Relaxed structures from a DFT study of Ru on Si's site at the perfect 60° dislocation in Si (Fd-3m)

They can include metastable forms and reference structures, such as a clean host or a free molecule. Learned potentials proposed many of the starting structures, and made any amorphous part.

The defect in the dipole's cell (RuSi575, charge -2), relaxed in r2SCAN:
576
Lattice="18.2425 -18.9558 -1.0481 21.6862 18.9558 0.6063 0 0 15.3992" pbc="T T T"
Si 23.842 -0.393 -0.208
Si 25.989 0.447 -0.24
Si 17.627 -2.758 -0.066
Si 19.834 -16.199 0.023
Si 22.117 -15.402 0.031
Si 20.054 -6.718 0.05
Si 22.264 -5.919 0.043
Si 15.478 -3.595 0.007
Si 22.112 -3.552 -0.044
Si 24.32 -2.733 -0.035
Si 15.49 -15.425 0.08
Si 15.646 -13.076 0.149
Si 22.282 -13.032 0.076
Si 24.554 -12.266 0.112
Si 17.85 -12.246 0.098
Si 17.896 -9.887 0.113
Si 24.601 -9.869 0.106
Si 20.106 -9.081 0.084
Si 26.851 -6.636 0.109
Si 15.642 -5.948 0.091
Si 29.11 -3.281 0.105
Si 11.298 -3.181 0.147
Si 13.543 -9.149 0.186
Si 26.855 -9.063 0.16
Si 13.502 -6.832 0.153
Si 29.102 -5.736 0.165
Si 31.556 -2.597 0.311
Si 10.891 -0.932 0.334
Si 32.246 -0.279 0.344
Si 11.344 -9.879 0.358
Si 9.13 -6.148 0.491
Si 38.811 -0.415 0.523
Si 34.526 0.407 0.518
Si 6.916 -6.794 0.614
Si 9.144 -3.862 0.593
Si 34.959 2.744 0.735
Si 4.993 -2.761 0.765
Si 30.816 3.847 0.935
Si 33.031 6.774 0.9
Si 5.433 -0.42 0.976
Si 7.708 0.307 1.042
Si 1.157 0.413 0.987
Si 30.817 6.128 1.032
Si 29.091 0.896 1.094
Si 8.402 2.618 1.135
Si 28.604 9.856 1.156
Si 28.66 3.143 1.312
Si 10.844 3.295 1.339
Si 10.846 5.751 1.291
Si 26.444 6.816 1.322
Si 13.09 9.076 1.301
Si 26.401 9.133 1.304
Si 15.379 12.295 1.336
Si 24.304 13.067 1.35
Si 17.68 5.921 1.422
Si 24.3 5.937 1.388
Si 13.098 6.647 1.351
Si 19.893 6.718 1.423
Si 19.838 9.082 1.394
Si 15.343 9.892 1.356
Si 22.052 9.882 1.374
Si 22.095 12.243 1.393
Si 17.658 13.046 1.402
Si 17.814 15.419 1.438
Si 24.455 15.419 1.42
Si 15.625 2.73 1.488
Si 22.309 2.753 1.528
Si 17.833 3.554 1.504
Si 24.46 3.584 1.46
Si 20.11 16.2 1.474
Si 13.973 -0.457 1.671
Si 20.535 -0.409 1.707
Si 27.208 -0.284 1.708
Si 16.11 0.391 1.654
Si 22.71 0.408 1.701
Si 18.756 -3.566 1.875
Si 25.549 -3.489 1.924
Si 14.375 -2.808 1.927
Si 20.939 -2.757 1.857
Si 16.523 -16.234 1.983
Si 18.76 -15.399 1.957
Si 18.934 -13.038 2.011
Si 21.172 -12.238 2.002
Si 21.224 -9.869 2.008
Si 16.798 -9.098 2.043
Si 23.461 -9.076 2.02
Si 16.739 -6.744 2.016
Si 23.424 -6.695 1.98
Si 18.923 -5.927 1.967
Si 25.658 -5.876 2.011
Si 27.791 -2.602 1.967
Si 14.58 -12.264 2.081
Si 14.615 -9.927 2.106
Si 27.979 -9.914 2.103
Si 30.231 -6.607 2.116
Si 12.436 -6.191 2.131
Si 12.364 -3.909 2.052
Si 32.521 -5.865 2.224
Si 32.634 -3.479 2.247
Si 31.213 0.711 2.202
Si 10.24 -9.167 2.322
Si 34.983 -2.75 2.339
Si 10.231 -6.868 2.378
Si 35.499 -0.419 2.447
Si 37.771 0.384 2.464
Si 5.873 -5.987 2.572
Si 8.125 -2.958 2.554
Si 5.942 -3.655 2.661
Si 33.962 3.61 2.681
Si 10.845 -0.901 2.78
Si 31.76 2.925 2.8
Si 34.06 5.94 2.793
Si 2.192 -0.398 2.913
Si 4.481 0.4 2.948
Si 8.566 -0.674 2.963
Si 4.958 2.739 3.004
Si 29.726 6.82 3.005
Si 7.303 3.465 3.064
Si 7.425 5.858 3.094
Si 29.702 9.12 3.058
Si 27.552 6.052 3.227
Si 9.713 6.605 3.193
Si 11.966 9.914 3.209
Si 25.315 9.934 3.226
Si 12.152 2.627 3.319
Si 27.643 3.73 3.321
Si 14.289 5.885 3.297
Si 16.523 6.704 3.333
Si 23.198 6.73 3.315
Si 16.481 9.086 3.291
Si 23.14 9.085 3.294
Si 18.721 9.873 3.318
Si 18.766 12.243 3.325
Si 25.345 12.259 3.262
Si 21.011 13.036 3.33
Si 25.558 2.797 3.4
Si 14.399 3.5 3.377
Si 21.18 3.564 3.437
Si 21.011 5.924 3.356
Si 21.182 15.398 3.389
Si 23.43 16.22 3.376
Si 12.689 0.306 3.501
Si 18.995 2.755 3.452
Si 17.217 -0.421 3.62
Si 23.908 -0.39 3.645
Si 19.378 0.405 3.604
Si 26.072 0.479 3.619
Si 22.107 -3.552 3.804
Si 17.633 -2.765 3.791
Si 24.321 -2.737 3.818
Si 19.819 -16.198 3.873
Si 15.465 -15.435 3.918
Si 22.104 -15.398 3.879
Si 22.275 -13.031 3.925
Si 17.842 -12.254 3.945
Si 20.102 -9.086 3.932
Si 20.051 -6.72 3.896
Si 15.64 -5.958 3.946
Si 22.263 -5.921 3.891
Si 15.488 -3.603 3.852
Si 11.22 -3.002 3.862
Si 15.632 -13.081 3.986
Si 24.548 -12.265 3.959
Si 17.89 -9.893 3.961
Si 24.596 -9.872 3.954
Si 26.851 -9.07 4.009
Si 26.841 -6.645 3.959
Si 29.092 -5.757 4.015
Si 29.081 -3.308 3.952
Si 13.546 -9.188 4.065
Si 13.514 -6.878 4.057
Si 32.064 -0.308 4.148
Si 11.342 -9.915 4.212
Si 31.508 -2.641 4.159
Si 9.138 -6.105 4.331
Si 34.404 0.406 4.337
Si 9.136 -3.805 4.419
Si 38.79 -0.424 4.385
Si 6.933 -6.793 4.47
Si 5.015 -2.756 4.63
Si 34.921 2.732 4.576
Si 1.125 0.417 4.83
Si 30.823 3.767 4.822
Si 33.023 6.733 4.758
Si 5.537 -0.429 4.869
Si 30.813 6.062 4.892
Si 7.881 0.286 4.982
Si 8.437 2.624 4.997
Si 28.622 9.845 5.027
Si 10.852 5.753 5.146
Si 26.436 6.857 5.125
Si 26.4 9.164 5.129
Si 10.86 3.301 5.198
Si 24.306 5.943 5.236
Si 13.102 6.644 5.203
Si 13.091 9.07 5.155
Si 19.835 9.082 5.247
Si 15.348 9.868 5.213
Si 22.051 9.882 5.227
Si 22.094 12.244 5.249
Si 15.392 12.257 5.205
Si 24.308 13.061 5.214
Si 15.613 2.729 5.336
Si 28.7 3.025 5.274
Si 24.463 3.588 5.322
Si 17.675 5.919 5.276
Si 19.89 6.715 5.278
Si 17.664 13.027 5.259
Si 17.824 15.394 5.31
Si 24.47 15.417 5.287
Si 20.11 16.19 5.327
Si 22.309 2.759 5.373
Si 17.828 3.549 5.356
Si 13.843 -0.503 5.496
Si 20.538 -0.412 5.536
Si 16.009 0.379 5.491
Si 22.697 0.411 5.516
Si 27.19 -0.341 5.6
Si 18.759 -3.572 5.729
Si 20.94 -2.76 5.708
Si 16.492 -16.234 5.835
Si 18.74 -15.406 5.808
Si 23.415 -6.705 5.831
Si 18.928 -5.932 5.818
Si 12.292 -3.747 5.815
Si 25.534 -3.508 5.778
Si 14.376 -2.814 5.765
Si 27.78 -2.645 5.827
Si 18.923 -13.045 5.863
Si 14.589 -12.291 5.939
Si 21.164 -12.244 5.853
Si 21.217 -9.875 5.859
Si 16.798 -9.103 5.895
Si 23.455 -9.085 5.871
Si 16.745 -6.747 5.866
Si 12.386 -6.074 5.948
Si 25.648 -5.891 5.865
Si 14.627 -9.964 5.967
Si 27.977 -9.912 5.954
Si 30.227 -6.607 5.972
Si 32.52 -5.873 6.07
Si 32.631 -3.49 6.097
Si 31.336 0.627 6.147
Si 10.245 -9.163 6.163
Si 10.221 -6.858 6.216
Si 34.973 -2.751 6.191
Si 29.039 0.892 6.218
Si 35.419 -0.409 6.287
Si 37.722 0.385 6.307
Si 5.887 -5.972 6.419
Si 8.186 -2.956 6.427
Si 5.984 -3.639 6.52
Si 33.985 3.592 6.555
Si 2.16 -0.392 6.742
Si 31.802 2.875 6.697
Si 34.07 5.922 6.652
Si 4.435 0.413 6.755
Si 4.954 2.745 6.843
Si 8.77 -0.731 6.921
Si 7.301 3.479 6.903
Si 7.423 5.867 6.938
Si 29.759 6.738 6.898
Si 29.729 9.063 6.921
Si 9.711 6.61 7.042
Si 27.591 3.903 7.121
Si 27.511 6.177 7.055
Si 23.145 9.085 7.144
Si 11.965 9.915 7.061
Si 25.333 9.903 7.09
Si 25.363 12.241 7.119
Si 12.155 2.596 7.179
Si 25.578 2.789 7.244
Si 14.395 3.49 7.232
Si 14.285 5.877 7.152
Si 21.019 5.92 7.207
Si 16.519 6.699 7.19
Si 23.207 6.731 7.166
Si 16.478 9.082 7.154
Si 18.718 9.87 7.173
Si 18.762 12.24 7.188
Si 21.005 13.034 7.184
Si 21.172 15.396 7.246
Si 23.413 16.225 7.22
Si 18.998 2.753 7.301
Si 21.184 3.558 7.29
Si 17.219 -0.418 7.439
Si 12.752 0.279 7.425
Si 19.395 0.403 7.44
Si 25.918 0.424 7.442
Si 23.786 -0.407 7.481
Si 17.625 -2.763 7.635
Si 19.821 -16.2 7.719
Si 22.108 -15.404 7.727
Si 20.048 -6.725 7.749
Si 22.258 -5.926 7.744
Si 15.476 -3.602 7.707
Si 22.104 -3.56 7.655
Si 24.31 -2.739 7.67
Si 15.458 -15.445 7.792
Si 22.277 -13.035 7.775
Si 17.837 -12.257 7.799
Si 24.55 -12.27 7.811
Si 17.888 -9.897 7.813
Si 24.597 -9.874 7.806
Si 20.099 -9.089 7.784
Si 26.842 -6.646 7.812
Si 15.637 -5.958 7.79
Si 29.085 -3.304 7.817
Si 11.299 -3.183 7.846
Si 15.63 -13.093 7.852
Si 13.535 -9.171 7.887
Si 26.851 -9.071 7.861
Si 13.497 -6.849 7.853
Si 29.091 -5.753 7.874
Si 31.53 -2.678 8.021
Si 10.894 -0.934 8.033
Si 11.336 -9.914 8.057
Si 32.156 -0.373 8.071
Si 9.13 -6.15 8.19
Si 38.765 -0.411 8.238
Si 6.919 -6.805 8.311
Si 9.145 -3.864 8.292
Si 34.436 0.389 8.262
Si 4.991 -2.754 8.462
Si 34.916 2.72 8.466
Si 28.868 0.934 8.59
Si 33.028 6.731 8.608
Si 5.436 -0.416 8.674
Si 7.71 0.308 8.742
Si 1.127 0.414 8.685
Si 8.403 2.619 8.835
Si 30.917 3.566 8.82
Si 30.87 5.92 8.784
Si 28.611 9.841 8.854
Si 28.66 3.17 9.024
Si 10.845 3.294 9.039
Si 10.845 5.75 8.992
Si 26.453 6.805 9.041
Si 13.089 9.074 9.009
Si 26.405 9.124 9.011
Si 17.679 5.92 9.125
Si 24.306 5.933 9.09
Si 13.098 6.646 9.053
Si 19.892 6.716 9.125
Si 19.836 9.081 9.097
Si 15.342 9.887 9.07
Si 22.05 9.881 9.075
Si 22.093 12.242 9.096
Si 15.377 12.288 9.076
Si 17.656 13.044 9.114
Si 24.303 13.065 9.052
Si 24.455 15.418 9.122
Si 15.625 2.729 9.188
Si 22.316 2.75 9.229
Si 17.833 3.553 9.206
Si 24.47 3.579 9.163
Si 17.81 15.416 9.18
Si 20.101 16.2 9.182
Si 13.976 -0.458 9.372
Si 20.537 -0.41 9.415
Si 27.119 -0.32 9.384
Si 16.113 0.39 9.356
Si 22.714 0.406 9.416
Si 18.756 -3.568 9.576
Si 25.552 -3.491 9.625
Si 14.375 -2.81 9.626
Si 20.94 -2.759 9.559
Si 16.519 -16.233 9.691
Si 18.755 -15.398 9.654
Si 18.934 -13.037 9.711
Si 21.172 -12.237 9.701
Si 21.224 -9.869 9.708
Si 16.792 -9.104 9.744
Si 23.46 -9.077 9.72
Si 16.737 -6.749 9.715
Si 23.424 -6.696 9.68
Si 18.921 -5.929 9.667
Si 25.656 -5.877 9.715
Si 12.365 -3.914 9.75
Si 27.793 -2.605 9.692
Si 14.569 -12.282 9.789
Si 14.609 -9.943 9.807
Si 27.978 -9.912 9.806
Si 30.226 -6.597 9.833
Si 12.435 -6.197 9.829
Si 30.777 0.454 9.782
Si 32.503 -5.82 9.944
Si 10.241 -9.178 10.016
Si 32.596 -3.417 10.025
Si 10.231 -6.876 10.073
Si 34.95 -2.723 10.056
Si 35.407 -0.39 10.223
Si 37.711 0.394 10.175
Si 5.87 -5.977 10.258
Si 8.125 -2.957 10.252
Si 5.94 -3.648 10.353
Si 33.923 3.564 10.429
Si 10.847 -0.902 10.478
Si 34.051 5.898 10.503
Si 2.185 -0.395 10.603
Si 4.476 0.402 10.641
Si 8.569 -0.673 10.662
Si 4.955 2.74 10.699
Si 29.75 6.775 10.691
Si 29.711 9.086 10.742
Si 31.841 2.527 10.789
Si 7.302 3.466 10.762
Si 7.424 5.859 10.793
Si 27.573 6.017 10.938
Si 9.712 6.607 10.893
Si 11.964 9.922 10.913
Si 25.316 9.929 10.928
Si 12.152 2.627 11.019
Si 14.289 5.885 10.999
Si 16.522 6.705 11.037
Si 23.199 6.726 11.013
Si 16.48 9.087 11.002
Si 23.141 9.082 10.992
Si 18.72 9.874 11.021
Si 18.764 12.244 11.035
Si 25.346 12.256 10.962
Si 21.009 13.038 11.031
Si 25.568 2.794 11.105
Si 14.398 3.501 11.077
Si 21.181 3.561 11.135
Si 27.669 3.688 11.068
Si 21.012 5.921 11.056
Si 21.18 15.4 11.093
Si 23.428 16.222 11.074
Si 12.689 0.306 11.2
Si 18.997 2.753 11.151
Si 17.222 -0.421 11.324
Si 19.385 0.404 11.312
Si 23.937 -0.385 11.361
Si 26.108 0.488 11.35
Si 22.116 -3.546 11.504
Si 17.635 -2.765 11.491
Si 24.331 -2.733 11.522
Si 19.824 -16.195 11.567
Si 15.508 -15.385 11.627
Si 22.106 -15.396 11.576
Si 22.278 -13.029 11.624
Si 17.861 -12.231 11.646
Si 20.111 -9.074 11.631
Si 20.057 -6.711 11.596
Si 15.641 -5.957 11.645
Si 22.268 -5.913 11.591
Si 15.489 -3.602 11.552
Si 11.221 -3.003 11.559
Ru 32.087 0.084 11.567
Si 15.661 -13.048 11.692
Si 24.549 -12.262 11.658
Si 17.902 -9.877 11.661
Si 24.599 -9.868 11.654
Si 26.852 -9.06 11.709
Si 26.852 -6.633 11.661
Si 29.092 -5.713 11.719
Si 29.157 -3.251 11.656
Si 13.547 -9.187 11.764
Si 13.515 -6.877 11.756
Si 31.526 -2.256 11.844
Si 11.343 -9.915 11.91
Si 9.139 -6.105 12.025
Si 6.928 -6.778 12.149
Si 9.137 -3.805 12.115
Si 38.791 -0.415 12.069
Si 34.311 0.498 12.134
Si 5.016 -2.755 12.326
Si 35.008 2.767 12.302
Si 1.124 0.421 12.519
Si 30.84 3.765 12.543
Si 33.026 6.734 12.458
Si 5.535 -0.428 12.563
Si 30.82 6.057 12.594
Si 7.88 0.287 12.679
Si 8.436 2.625 12.695
Si 28.613 9.865 12.689
Si 10.852 5.755 12.846
Si 26.444 6.839 12.825
Si 26.404 9.152 12.826
Si 10.86 3.303 12.897
Si 24.307 5.94 12.933
Si 13.101 6.649 12.903
Si 13.09 9.076 12.856
Si 19.836 9.081 12.946
Si 15.343 9.888 12.916
Si 22.051 9.882 12.924
Si 22.096 12.244 12.946
Si 15.378 12.285 12.913
Si 24.309 13.064 12.91
Si 15.613 2.73 13.035
Si 28.75 2.95 13.016
Si 24.458 3.585 13.019
Si 17.675 5.917 12.975
Si 19.889 6.715 12.976
Si 17.656 13.043 12.959
Si 17.812 15.412 13.011
Si 24.47 15.419 12.983
Si 20.101 16.199 13.024
Si 22.308 2.756 13.073
Si 17.828 3.548 13.055
Si 13.842 -0.502 13.195
Si 20.556 -0.409 13.244
Si 16.008 0.38 13.19
Si 22.721 0.412 13.23
Si 27.299 -0.299 13.34
Si 18.764 -3.567 13.429
Si 20.947 -2.756 13.409
Si 16.53 -16.22 13.53
Si 18.766 -15.396 13.509
Si 23.424 -6.696 13.53
Si 18.933 -5.925 13.517
Si 12.292 -3.742 13.513
Si 25.556 -3.492 13.478
Si 14.378 -2.811 13.464
Si 27.804 -2.626 13.513
Si 18.937 -13.035 13.561
Si 14.601 -12.269 13.64
Si 21.175 -12.236 13.554
Si 21.225 -9.867 13.558
Si 16.806 -9.091 13.594
Si 23.462 -9.077 13.57
Si 16.75 -6.737 13.566
Si 12.388 -6.067 13.645
Si 25.657 -5.877 13.563
Si 14.635 -9.946 13.668
Si 27.981 -9.904 13.652
Si 30.232 -6.587 13.66
Si 32.597 -3.372 13.724
Si 31.515 0.622 13.707
Si 32.504 -5.792 13.757
Si 10.244 -9.152 13.857
Si 10.223 -6.85 13.914
Si 34.957 -2.7 13.875
Si 35.495 -0.367 13.947
Si 37.772 0.402 14.006
Si 29.211 0.842 14.042
Si 5.887 -5.972 14.112
Si 8.186 -2.957 14.125
Si 5.983 -3.639 14.216
Si 34 3.636 14.246
Si 2.164 -0.391 14.431
Si 31.824 2.896 14.412
Si 34.082 5.952 14.357
Si 4.438 0.411 14.452
Si 4.955 2.744 14.541
Si 29.722 6.835 14.536
Si 8.767 -0.731 14.62
Si 7.302 3.481 14.602
Si 7.424 5.869 14.638
Si 29.707 9.134 14.592
Si 9.712 6.615 14.741
Si 27.594 3.866 14.81
Si 14.285 5.878 14.85
Si 27.517 6.152 14.753
Si 16.478 9.083 14.847
Si 23.146 9.086 14.841
Si 11.967 9.931 14.758
Si 25.333 9.907 14.781
Si 25.364 12.244 14.814
Si 12.154 2.596 14.878
Si 25.57 2.794 14.944
Si 14.395 3.49 14.93
Si 21.018 5.921 14.904
Si 16.519 6.7 14.886
Si 23.206 6.732 14.861
Si 18.718 9.871 14.869
Si 18.764 12.241 14.878
Si 21.006 13.035 14.879
Si 21.174 15.397 14.935
Si 23.414 16.226 14.916
Si 18.997 2.753 15
Si 21.182 3.56 14.986
Si 17.219 -0.416 15.136
Si 12.749 0.28 15.124
Si 19.394 0.404 15.137
